monoclinic cobalt(II) metavanadate
functional: r²SCAN+U
shear modulus μ: 39 GPa
E: 96 GPa